Simulation summary

At the r2SCAN level, the Pd-Au-Zn compound PdAu2Zn (space group I-4m2, No. 119) shows a formation enthalpy of -0.28 eV/atom.